DFT results

A sheet of HgGeBr5Cl was studied in LDA (remark: doubtful: it includes the strain energy of another functional's geometry), where its enthalpy of mixing from the two-dimensional end members HgGeCl6 and HgGeBr6 of the same structure type equals -1.079 meV atom⁻¹.